{"formula": "Nb2CN", "sg": "R-3m, #166", "xc": "isotropic Eliashberg theory in r2SCAN", "superconducting temperature by isotropic Eliashberg theory in r2SCAN [K]": 9.1}
{"formula": "Ac2RuZn", "sg": "Amm2, #38", "xc": "isotropic Eliashberg theory in r2SCAN", "superconducting temperature by isotropic Eliashberg theory in r2SCAN [K]": 3.5}
{"formula": "Sr6Hg4Si", "sg": "P4/mmm, #123", "xc": "isotropic Eliashberg theory in r2SCAN", "superconducting temperature by isotropic Eliashberg theory in r2SCAN [K]": 0.0}
{"formula": "LiPdH", "sg": "P4/mmm, #123", "xc": "isotropic Eliashberg theory in r2SCAN", "superconducting temperature by isotropic Eliashberg theory in r2SCAN [K]": 0.5}
{"formula": "Rb2Au3Te3", "sg": "P-62m, #189", "xc": "isotropic Eliashberg theory in r2SCAN", "superconducting temperature by isotropic Eliashberg theory in r2SCAN [K]": 0.0}
{"formula": "La2HgH2", "sg": "I4/mmm, #139", "xc": "isotropic Eliashberg theory in r2SCAN", "superconducting temperature by isotropic Eliashberg theory in r2SCAN [K]": 0.8}
{"formula": "CaF2-type PtGa2", "xc": "isotropic Eliashberg theory in r2SCAN", "superconducting temperature by isotropic Eliashberg theory in r2SCAN [K]": 2.2, "measured": "superconducting temperature 1.8 K (CaF2 type)"}
{"formula": "NaPdH3", "sg": "Pm-3m, #221", "xc": "isotropic Eliashberg theory in r2SCAN", "superconducting temperature by isotropic Eliashberg theory in r2SCAN [K]": 0.2}